First-principles data

LiNbO2 (P63/mmc) by HSE06 → theoretical smallest valence-to-conduction band separation at the same k-point 2.41 eV
FeO (C2/c) by PBE0 → theoretical smallest valence-to-conduction band separation at the same k-point 3.13 eV, calculated density 5.87 g cm⁻³ [experimental value: FeO (wuestite, Fm-3m): density = 6 g/cm³]